DFT results

Crystal; Space group; Case; Theory; Calculated energy gap [eV]
C6H4S4; P2_1/c, no. 14; at 3 GPa; r²SCAN+D3(BJ); 1.09